Q: What does DFT-r2SCAN give for a La atom occupying a Ti lattice site (La_Ti) in AlTi₂N [P6₃/mmc]?
A: The magnetic moment on the La atom is 0.06 μB, the defect relaxation volume is 17.6 Å^3, the minimum La-N distance is 2.52 Å, the minimum La-Al distance is 2.93 Å and the minimum La-Ti distance is 3.11 Å.